Within rev-vdW-DF2//r²SCAN+rVV10, the reaction Mo(PhEt)2 → C16H19Mo* + H* (by C-H scission; Mo(PhEt)2 = bis(ethylbenzene)molybdenum) at a full inhibitor layer of aniline (bound by aniline → C6H6N* + ½ H2; 2.7 per nm²), less one molecule per cell, on bare tungsten(110) (1.48 nm² supercell) (remark: not checked against measurements; a structure isn't fully relaxed) is found to have a transition-state energy (relative to the separated reactants) of -0.51 eV, a shift of the transition-state energy by the inhibitor (inhibited less uninhibited surface, each at its best site) of 2.74 eV and a reaction energy (from the separated reactants to the adsorbed products) of -1.45 eV.
The reaction MoO2(acac)2 → C10H13MoO6* + H* (by C-H scission, with the H going to the surface's N; MoO2(acac)2 = bis(acetylacetonato)dioxomolybdenum) on bare (100) face of TiN (1.78 nm² supercell) was studied in rev-vdW-DF2//r²SCAN+rVV10 (remark: r2SCAN+rVV10 missed its lab check on barriers; crowded by its periodic images), where its transition-state energy (relative to the separated reactants) equals -3.54 eV.
The reaction O-H* + InMe3 → O-InMe2* + CH4 (InMe3 = trimethylindium) at a full inhibitor layer of (dimethylamino)trimethylsilane (bound by SiMe3(NMe2) + H* → SiC3H9* + C2H7N; 2.5 per nm²) on amorphous HfO2 with 6.7 OH/nm² (1.19 nm² supercell) was studied in rev-vdW-DF2//r²SCAN+rVV10 (remark: not checked against measurements; one patch of a glass that a learned potential made), where its transition-state energy (relative to the separated reactants) equals 0.12 eV, its activation barrier (from the adsorbed state) equals 0.46 eV, its shift of the transition-state energy by the inhibitor (inhibited less uninhibited surface, each at its best site) equals 0.68 eV, its reaction energy (from the separated reactants to the adsorbed products) equals -0.75 eV and its reaction energy (from the separated reactants to the separated products) equals -1.56 eV.
The reaction Co(CO)3(NO) → Co(CO)2(NO)* + CO* at a full inhibitor layer of butanethiol (bound by BuSH → C4H9S* + ½ H2; 6.1 per nm²), less one molecule per cell, on bare copper(111) (1.48 nm² supercell) was studied in r²SCAN+rVV10 (remark: not checked against measurements; the inhibitors move aside, over an unknown barrier; the top may be a constrained point on the way into the layer), where its transition-state energy (relative to the separated reactants) equals 0.89 eV and its shift of the transition-state energy by the inhibitor (inhibited less uninhibited surface, each at its best site) equals 1.79 eV.
The reaction CoCp(CO)2 → Co(C5H5)(CO)* + CO (CoCp(CO)2 = dicarbonyl(cyclopentadienyl)cobalt) at a full inhibitor layer of acetic acid (bound by AcOH + OH* → C2H3O2* + H2O; 0.7 per nm²) on methylated amorphous SiO2 with 2.8 Si-CH3/nm² and 1.4 OH/nm² (model of SiOCH) (1.45 nm² supercell) was studied in rev-vdW-DF2//r²SCAN+rVV10 (remark: not checked against measurements; one patch of a glass that a learned potential made; the slab may have a lower form), where its transition-state energy (relative to the separated reactants) equals 1.60 eV, its activation barrier (from the adsorbed state) equals 2.18 eV, its shift of the transition-state energy by the inhibitor (inhibited less uninhibited surface, each at its best site) equals 0.32 eV, its reaction energy (from the separated reactants to the adsorbed products) equals 1.44 eV and its reaction energy (from the separated reactants to the separated products) equals 1.67 eV.
Within optB88-vdW//r²SCAN+rVV10, the reaction Si(OH)(OtBu)3 → C12H27O4Si* + H* (by O-H scission; Si(OH)(OtBu)3 = tris(tert-butoxy)(hydroxy)silane) at a full inhibitor layer of butanethiol (bound by BuSH → C4H9S* + ½ H2; 5.7 per nm²), less one molecule per cell, on bare Ru(0001) (1.57 nm² cell) (remark: not checked against measurements; a structure isn't fully relaxed; a surface atom is drawn up, over an unknown barrier; from a constrained structure, not a true saddle; the inhibitors move aside, over an unknown barrier) is found to have a transition-state energy (relative to the separated reactants) of 5.08 eV, an activation barrier (from the adsorbed state) of 6.12 eV and a shift of the transition-state energy by the inhibitor (inhibited less uninhibited surface, each at its best site) of 6.17 eV.
The reaction O-H* + Ru(tmm)(CO)3 → O-Ru(CO)3(tmm·H)* (Ru(tmm)(CO)3 = tricarbonyl(trimethylenemethane)ruthenium) at a full inhibitor layer of ethanol (bound by EtOH + OH* → C2H5O* + H2O; 5.7 per nm²), less one molecule per cell, on model of the native oxide film on cobalt, wurtzite CoO(0001) with bridging OH at a surface density of 5.7 nm⁻² (1.40 nm² supercell) was studied in rev-vdW-DF2//r²SCAN+rVV10 (remark: not checked against measurements; a higher saddle may lie on the way; from a constrained structure, not a true saddle; the constraint may raise the top; this method nearly closes the oxide's gap), where its transition-state energy (relative to the separated reactants) equals 2.37 eV, its activation barrier (from the adsorbed state) equals 2.66 eV and its shift of the transition-state energy by the inhibitor (inhibited less uninhibited surface, each at its best site) equals 1.93 eV.